DFT results

Within r2SCAN on HSE06 geometries, Fe on Ga's site next to interstitial H in β-Ga2O3 (space group C2/m) (charge 0, spin 2, on the Ga site with 6 O at a mean 2.00 Å, about C1 symmetry, nucleus: O with 1 H at 0.99 Å, 2 Ga at 1.90 to 2.07 Å and 1 Fe at 2.30 Å, 2.3 Å from the atom with the most spin) is found to have a ¹⁷O quadrupolar coupling constant C_Q of 5.40 MHz and a spin-up minus spin-down electron count in the atom's Voronoi cell of 0.027 electrons.
The Ga–N complex (GaHf–NO) in HfZrO4 (space group #7) (polar orthorhombic phase, Hf and Zr in alternate (001) planes, charge +1, spin 1/2, on the O site with 2 Hf and 1 Zr at a mean 2.11 Å, about C1 symmetry, nucleus: O with 2 Zr at 1.97 to 2.04 Å, 2.79 Å from the atom with the most spin) was studied in DD-PBE0 on HSE06 geometries, where its ¹⁷O Fermi contact term equals -5.45 MHz, its uniaxial hyperfine constant b of the oxygen-17 nucleus (A∥ = a + 2b) equals -3.24 MHz, its ¹⁷O quadrupolar coupling constant C_Q equals -1.07 MHz and its spin-up minus spin-down electron count in the atom's Voronoi cell equals 0.018 electrons.
Within DFT-PBEsol, the band of the C-C stretch of CH2 bonded to two C (mixed with the bend of CH bonded to two C and Ir; the 4th highest in wavenumber of 4 such; one mode per cell) at the reacting site after the step O-H* + Ir(EtCp)(cod) → O-Ir(cod)* + EtCpH (cod = 1,5-cyclooctadiene) on α-cristobalite SiO2(101) with a single-silanol density of 4.9 nm⁻² (supercell cross-section 1.6 nm²) (remark: such values missed their lab check in r2SCAN+rVV10; another conformer than in r2SCAN+rVV10; the product may have lower forms) is found to have a wave number (harmonic) of 787 cm⁻¹.
Within DFT-r2SCAN, an O atom (bonded to 1 In and 3 Zn; 3.51 Å from the defect) at an O vacancy with one H 2.4 Å away (charge -1; as H on metal; the missing O was bonded to 1 In and 3 Zn; the metals nearest to the vacant site are In at 1.7 Å, Zn at 1.8 Å, Zn at 2.0 Å, Zn at 2.3 Å and In at 3.3 Å) in amorphous ternary oxide containing indium and zinc in a mole ratio of 1 to 3 (remark: such values missed their lab check; a learned potential made the glass; it may ionize in a larger cell; metals trap two of the electrons, and in HSE06 such forms are almost never as stable as charge +1) is found to have a ¹⁷O QCC (C_Q) of 2.29 MHz and a quadrupole asymmetry parameter η of 0.50.
the precursor complex for gas-phase protolysis, VOCl3 + (CH3)3CNH2 → VO((CH3)3CNH)Cl2 + HCl (singlet state) was studied in ωB97M-V//ωB97X-D3(BJ) (remark: not checked against measurements), where its H(298 K) − ΣH(free reactants, 298 K) equals -69.5 kJ mol⁻¹.
The reaction GaEt3 → GaEt2* + Et* (dissociative adsorption) on bare monoclinic HfO2(-111) (1.31 nm² cell) was studied in ωB97M-V//r2SCAN+rVV10 (remark: r2SCAN+rVV10 missed its lab check on barriers; a lower path may exist), where its E_a from the adsorbed state equals 0.52 eV, its saddle-point energy relative to the separated reactants equals -1.43 eV, its backward reaction barrier equals 0.06 eV and its overall energy barrier (largest rise from any state to a later one) equals 0.52 eV.
The N–Sc complex (NO–ScZr) in monoclinic ZrO2 (space group #14) (ground-state configuration in each charge state) was studied in DFT-HSE06 (remark: the spin is unsure; not checked against measurements), where its (2+/+) charge transition level above the VBM equals 1.84 eV, its pressure coefficient of the energy separation from the VBM up to the (+2/+1) level equals 0 meV/GPa and its pressure coefficient of the (+2/+1) transition level relative to the conduction band, as depth below the CBM equals -3 meV/GPa.
The reaction YBr* + F* + HBr(g) → YBr2* + HF(g) at a top Y atom (originally bonded to 8 F) on YF3(010) (1.66 nm^2 surface supercell) was studied in ωB97M-V//r2SCAN+rVV10 (remark: not checked against measurements), where its ΔE of ligand uptake equals 0.01 eV.
Within RPBE//r2SCAN+rVV10, the etch step SOCl2(g) → Cl (on 3 Y) + SOCl (on 1 O and 1 Y) (SOCl2 breaking its S-Cl bond) on bare (111)-oriented bixbyite Y2O3 surface (supercell cross-section 1.94 nm²) (remark: not checked against measurements) is found to have an E_ads of the reactant (negative if bound) of -0.13 eV and a ΔE (separated reactants → product) of -2.59 eV.
Within r2SCAN+rVV10, a Ti atom (in Cl3Ti; bonded to 3 Cl, and to Si of the surface) of the adsorbed product of the step Si-H* + TiCl4 → Si-TiCl3* + HCl on hydrogen-passivated Si0.5Ge0.5(100)-2×1 surface (one H on each dimer atom) (adsorbate coverage of 0.82 per nm²) (remark: one random arrangement of the alloy; the product may have lower forms) is found to have a shortest Ti–Cl bond length of 2.18 Å, a max. Ti-Cl bond distance of 2.19 Å, a Ti(adsorbate)-Si(surface) bond distance of 2.52 Å and a vertical distance above the highest heavy atom of the adsorbate-free surface of 2.4 Å.
The 12 non-hydroxyl O atoms (those within 4 Å of the defect) at interstitial H (charge -1; as a hydroxyl; nearest metals In at 2.4 Å, In at 2.5 Å, In at 2.5 Å, In at 2.6 Å and Ga at 3.0 Å) in amorphous ternary oxide containing indium and gallium in a mole ratio of 2 to 1 was studied in DFT-r2SCAN (remark: not checked against measurements; a learned potential made the glass; metals trap two of the electrons, and in HSE06 such forms are almost never as stable as charge +1; includes a lasting rearrangement of the glass; without the cell's charged background, about 0.2 eV higher per unit of positive charge), where its mean O 1s binding energy shift in the initial-state approximation, relative to the same atoms without the defect equals -0.03 eV.
A C atom (in C6H17HfN2O; bonded to 3 H and C; one of 2 alike) of the adsorbed product of the step O-Hf(NEtMe)3* + H2O → O-Hf(NEtMe)2(OH)* + HNEtMe (earlier: Hf(NEtMe)4 binds at O-H and loses NEtMe as HNEtMe) on amorphous InGaZnO4 surface at a coverage of 6.9 OH per nm² (adsorbate coverage of 0.86 per nm²) was studied in r2SCAN ΔSCF on r2SCAN+rVV10 geometries (remark: not checked against measurements; one small patch, and a learned potential made the glass; the surface is metastable, as it has a lower form; the product may have lower forms), where its C 1s binding energy shift relative to C bonded to 3 H and one C in gas-phase Hf(NEtMe)4 equals -1.10 eV, its carbon 1s initial-state core-level shift relative to C bonded to 3 H and C in gaseous Hf(NEtMe)4 equals -0.27 eV and its final-state (screening) contribution to the C 1s core-level shift relative to C bonded to 3 H and C in gaseous Hf(NEtMe)4 equals -0.83 eV.
a single Co adatom at a close-packed step of Pd(100) was studied in DFT-PBEsol (remark: the same calculation in r2SCAN+rVV10 missed its lab check on barriers), where its E_d on the upper terrace (hop mechanism) equals 1.073 eV, its step-edge diffusion barrier (hopping along the step's foot) equals 0.738 eV, its descent saddle-point energy for the hop mechanism, relative to the upper-edge adsorption site equals 1.262 eV, its Schwoebel barrier for hopping over the step edge (descent saddle less terrace saddle) equals 0.270 eV, its exchange barrier for interlayer transport down the step, measured from the upper-edge site equals 0.393 eV and its additional step-edge barrier for exchange descent, taken as descent saddle energy minus terrace saddle energy equals -0.598 eV.
a freestanding ZrO2 membrane with (101) faces and 6 cation layers, derived from the tetragonal P42/nmc polymorph (hkl for a 3.6 × 3.6 × 5.2 Å cell, bare, 2 × (Zr → Nd) and 1 V_O per 45 Å² cell, dopants mid-slab) was studied in one-shot HSE06 on r2SCAN+rVV10 orbitals and geometries (remark: not checked against measurements; the doped film is only metastable; the k-mesh can miss a band edge; 4f levels left out), where its IP (surface with the higher vacuum level) equals 7.89 eV, its ionisation energy on the lower-vacuum-level side equals 7.37 eV, its higher-vacuum-level-side electron affinity equals 2.92 eV, its electron affinity of the surface with the lower vacuum level equals 2.39 eV and its calculated band-gap energy (counting any surface states) equals 5.0 eV.
Within rev-vdW-DF2//r2SCAN+rVV10, acetic acid adsorbed on fluorinated rutile GeO2(110), with 5.6 terminal F and 5.6 bridging F per nm² (coverage 0.93 per nm², reacted: split into C2H4OF (with F from the surface, unbound) and O (on Ge), 1 C-O bond opened) (remark: not checked against measurements; depends on the slab's thickness; other products may be lower) is found to have a reactive adsorption energy from the gas (negative if exothermic) of -0.78 eV.
Within RPBE on r2SCAN geometries, an Zn atom occupying an Cu site in amorphous Cu50Ta50 (mean of the per-site values) (remark: not checked against measurements; a learned potential made the glass; only 2 sites gave a value) is found to have a substitutional defect formation energy (bulk Zn and bulk Cu reservoirs) of -0.02 eV.
A Zn atom (bonded to 3 O; to 4 O without the defect; 1.78 Å from the defect) at an O vacancy (charge 0; the missing O was bonded to 1 Ga and 3 Zn; nearest metals Zn at 1.6 Å, Ga at 1.6 Å, Zn at 1.8 Å, Ga at 3.0 Å and Zn at 3.0 Å) in amorphous ternary oxide containing gallium and zinc in a mole ratio of 1 to 1 was studied in HSE06 on r2SCAN geometries (remark: such values missed their lab check; a learned potential made the glass), where its ⁶⁷Zn quadrupole coupling C_Q (eQV_zz/h) equals 27.0 MHz.
the exchange reaction TiHCl3(g) + SiH4(g) → TiH2Cl2(g) + SiH3Cl(g) was studied in ωB97M-V//ωB97X-D3(BJ) (remark: not checked against measurements; the saddle lies below the separated products), where its enthalpy of activation at 298 K (singlet pathway, from separated reactants) equals 95.6 kJ mol⁻¹.
the first intermediate in the aqueous cleavage of the Si-Si bond of SiH(SiH3)2-SiH3 (a cluster model of silicon) by HF2⁻ (1 further explicit water, etchant at 1 mol/L, associative path; at this point: adduct) was studied in ωB97M-V/SMD//B3LYP-D4, where its bond order (Wiberg) of the Si–Si linkage to the departing fragment equals 0.97, its IAO charge on the central Si atom equals 0.33 e, its partial charge on the leaving silicon from intrinsic atomic orbital analysis equals 0.35 e and its Si–F Wiberg index for the newly created bond equals 0.24.
Within DFT-r2SCAN, the C–Zr complex (CO–ZrAl) in corundum (Al2O3) (charge +1, atom: Zr with 5 O at 1.98 to 2.22 Å and 1 C at 2.16 Å, part of the defect) is found to have a ground-state Bader charge of Zr of 2.48 e.
A Si atom (in H8NSi3; bonded to 3 H and N, and to Cu of the surface) of reacted trisilylamine (split into H8NSi3 (on Cu and O) and H (on Cu)) on clean Cu2O(111) (adsorbate coverage of 0.81 per nm²) was studied in HSE06 ΔSCF on r2SCAN+rVV10 geometries (remark: its lab check passed, but had no case like this; another termination may be more stable; the surface is metastable, as it has a lower form; other products may be lower), where its Si 2p3/2 BE (vs. E_vac of the adsorbate-free surface, one-point calibration to experiment) equals 106.84 eV.
Within HSE06-D3(BJ)//r2SCAN+rVV10, the reaction PbBr* + F* → Pb vacancy + PbFBr(g) at a top Pb atom (originally bonded to 7 F) on beta-PbF2 (111) (1.35 nm^2 surface supercell) (remark: not checked against measurements; may include a rearrangement of the surface; the vacancy's form may be peculiar to r2SCAN+rVV10) is found to have an energy change on desorption of the etch product of 3.04 eV.
The F–Ti complex (FO–TiHf) in zircon-type HfSiO4 (q = +1) was studied in DFT-r2SCAN (remark: such values missed their lab check), where its initial-state O 1s BE shift vs. pristine bulk (one atom at 1.9 Å from the defect center, lower-valued of 2 distinct environments there) equals 0.48 eV, its O 1s BE(defective) − BE(pristine), initial state only, single atom, higher-valued of 2 kinds of site at 1.9 Å from the defect centre equals 0.64 eV, its initial-state O 1s core-level shift (CLS) in binding energy vs. pristine bulk, mean over 2 atoms 2.1 Å from the defect centre equals 0.52 eV, its initial-state Si 2p core-level binding energy shift relative to the pristine crystal for an atom 2.2 Å from the defect center equals 1.06 eV, its initial-state O 1s core-level binding energy shift relative to the pristine crystal for an atom 3.0 Å from the defect center equals 0.73 eV and its initial-state O 1s core-level shift (CLS) in binding energy vs. pristine bulk, mean over 2 atoms 3.2 Å from the defect centre equals 0.64 eV.
Si2H6* → SiH3SiH2* + H* on Si-precovered Co/Si-terminated CoSi(100) (13.7 Si/nm²) (cell cross-section 1.17 nm^2) was studied in RPBE//rev-vdW-DF2 (remark: not checked against measurements), where its reaction energy relative to isolated adsorbed species, without coadsorbate interactions equals -1.28 eV.
Within B2GP-PLYP-D3(BJ)//ωB97X-D3(BJ), gaseous VCl3(NiPr2)⁻ (triplet, anion of: trichloro(diisopropylamido)vanadium) (remark: the singlet is spin-contaminated, so the true gap is probably about twice this) is found to have a ΔE_elec(singlet − triplet) of 0.56 eV.
Within DFT-r2SCAN, an O atom (bonded to 2 In and 2 Zn at 1.95 to 2.25 Å) in amorphous In-Ga-Zn-O (In:Ga:Zn = 2:1:3) (defect-free, melt-quenched sample 4) (remark: such values missed their lab check; a learned potential made the glass) is found to have a ¹⁷O QCC (C_Q) of 1.56 MHz and a quadrupole asymmetry parameter η of 0.27.
the formation of Al(CH3CH(CH2)CH3)2I* and TiI3* from Al(CH3CH(CH2)CH3)2* and TiI4* on the Al termination of Al3Ti(110) was studied in rev-vdW-DF2 (remark: this method puts whole depositions too far uphill), where its reaction energy relative to isolated adsorbed species, without coadsorbate interactions equals 0.05 eV.
Within HSE06 on r2SCAN geometries, a Zn atom (bonded to 4 O at 1.93 to 2.01 Å) in amorphous ternary oxide containing gallium and zinc in a mole ratio of 1 to 5 (defect-free, melt-quenched sample 3) (remark: such values missed their lab check; a learned potential made the glass) is found to have a ⁶⁷Zn quadrupole coupling C_Q (eQV_zz/h) of 16.0 MHz.
gaseous TiH(vinyl)2 (name: hydridodivinyltitanium) was studied in ωB97M-V//ωB97X-D3(BJ) (remark: not checked against measurements), where its adiabatic ionization energy equals 6.91 eV.
Within HSE06 (relaxed in HSE06), an O vacancy with one H inside, in amorphous GaZnO (cation ratio Ga:Zn = 5:1) (E_F − E_CBM = 0, vs. ½O2 and ½H2) (remark: a learned potential made the glass; not checked against measurements; at some sites another trap is over 1 eV lower) is found to have a root-mean-square deviation of the formation energy from its site average, charge -1 of 0.42 eV.
Within PBE0-D3(BJ)/SMD//B3LYP-D4, the aqueous cleavage of the Si-N bond of Si(NHSiH3)2F-NHSiH3 (a cluster model of silicon nitride) by HCl (3 further explicit waters, etchant at 1 mol/L, its parts already together, associative path) (remark: this method missed its lab check; ωB97M-V's Si-N barriers are far below those from measured etch rates) is found to have a Gibbs energy of activation at 25 °C taken as the largest increase from the reactants or any preceding minimum of 59.1 kJ mol⁻¹ and a log10(k_Eyring/s⁻¹) per bond at 25 °C with 1 mol/L pre-associated etchant of 2.4.
Within DFT-PBEsol, the band of the Hf-N stretch of N bonded to two C and Hf (mixed with the rock of CH3 bonded to N; symmetric N-C stretch of CH3 bonded to N; the higher in wavenumber of 2 such; one mode per cell) at the reacting site after the step HfCp(NMe2)3 → Hf(C5H5)(NMe2)2* + NMe2* on bare Si(100), with buckled dimers (p(2×2)) (1.2 nm² cell) (remark: not checked against measurements; the product may have lower forms) is found to have an IR band intensity per simulation cell (electric field along the surface normal) of 2.4 km/mol.